Task: estimate the r2SCAN+rVV10 result for K4BeP2 [R-3m, No. 166].
Answer: density 1.71 g/cm³, energy above competing phases -55 meV/atom and cohesive energy 2.61 eV/atom

Q: What does hybrid DFT (HSE06) give for KSbSe2 [C2/c]?
A: The calculated least direct gap is 1.87 eV.

Task: estimate the DFT (r2SCAN) result for L10 TiGa [P4/mmm].
Answer: calculated band gap 0.00 eV

Q: What does r2SCAN+rVV10 give for Na4BeAs2 [R-3m, No. 166]?
A: The net moment is 0.00 μB/atom.